Calculated properties

CaCu₃V₄O₁₂ (R-3, #148) / r²SCAN+U / bulk modulus 226 GPa
ScZr2TiO (P4/mmm) / r²SCAN / quadrupole coupling size (Zr) 9.54 MHz / highest NQR line (Zr) 2.80 MHz / field gradient Vzz (Ti) 0.28 ×10²¹ V/m² / field gradient's asymmetry (Ti) 0.00 / quadrupole coupling size (Ti) 1.64 MHz / highest NQR line (Ti) 0.352 MHz
Lu₂TiO₅ (Pnma, #62) / r²SCAN / electron effective mass 2.50 electron masses
Mg4Pt2InGa (P-6m2) / r²SCAN / colour CIELAB (L*) 79 / colour CIELAB (a*) -6 / colour CIELAB (b*) 6 / colour CIELAB (C*) 8
Nb7Mo5 (Cmmm) / r²SCAN / colour CIELAB (L*) 82 / colour CIELAB (a*) 0.00 / colour CIELAB (b*) 0.00 / colour CIELAB (C*) 0.00
Y₆ZnGa₂ (Immm, #71) / r²SCAN / interband ε2 (0.5 eV) 43 / interband ε2 (0.75 eV) 47 / interband ε2 (1 eV) 35 / interband ε2 (1.25 eV) 29 / interband ε2 (1.5 eV) 23 / interband ε2 (2 eV) 16
ScIrPdSn (F-43m) / r²SCAN / electrons per atom (filled shells, Sn 5s) 1.3 / band centre from the Fermi level (filled shells, Sn 5s) -8.67 eV / electrons per atom (filled shells, Sn 5p) 2.9 / band centre from the Fermi level (filled shells, Sn 5p) -4.17 eV
Rb₃ScU₂S₆ (C2/m, #12) / r²SCAN+rVV10 / magnetisation 0.22 T / spin polarisation at Fermi level 100 %
Zr₂C (dizirconium carbide) (Pnma, #62) / r²SCAN / plasma frequency 2.98 eV / rms Fermi velocity 2.90 ×10⁵ m/s / resistivity times mean free path 17.9 ×10⁻¹⁶ Ω m² / lowest plasma frequency 2.61 eV / highest plasma frequency 3.52 eV / resistivity times mean free path along best axis 14.1 ×10⁻¹⁶ Ω m²
Sr₂Ca₂Mn₃TiO₁₂ (Pm, #6) / r²SCAN+U / mean Bader basin volume (Sr) 14.4 Å³ / mean Bader basin volume (Ca) 11.3 Å³ / mean Bader basin volume (Mn) 6.6 Å³ / mean Bader basin volume (Ti) 6.6 Å³ / mean Bader basin volume (O) 11.7 Å³
SnMoO2 (P2/c) / r²SCAN+U / log moment slope with log volume 0.34 / hydrostatic bulk modulus 119 GPa
Y₆FeBi₂ (P-62m, #189) / r²SCAN+rVV10 / log moment slope with log volume 0.65 / hydrostatic bulk modulus 58.7 GPa